Simulation summary

AlGaAg2Se4 (I-4, #82) by r2SCAN's bands fitted to HSE06's (with spin-orbit coupling) => energy gap Eg of the band structure used, at the HSE06+SOC level 1.81 eV
ordered ZnTe0.5S0.5 (Cm, #8) by r2SCAN's bands fitted to HSE06's (with spin-orbit coupling) => energy gap Eg of the band structure used, at the HSE06+SOC level 1.94 eV
ordered Ge0.125Si0.875O2 (Immm, #71) by r2SCAN's bands fitted to HSE06's (with spin-orbit coupling) => energy gap Eg of the band structure used, at the HSE06+SOC level 6.73 eV
SnPbTe2 (R-3m, #166) by r2SCAN's bands fitted to HSE06's (with spin-orbit coupling) => energy gap Eg of the band structure used, at the HSE06+SOC level 0.06 eV